DFT results

Calculations on a tungsten atom occupying a gallium lattice site in wurtzite GaN (charge +2, spin 1/2, about Cs symmetry, nucleus: Ga with 4 N at 1.93 to 2.03 Å, 3.28 Å from the atom with the most spin) with PBEsol on HSE06 geometries (remark: the isotropic part lacks core polarization) yield a ⁶⁹Ga isotropic hyperfine coupling of 136 MHz and a Ga-69 dipolar hyperfine constant A_dip (A∥ = A_iso + 2A_dip) of 7.61 MHz.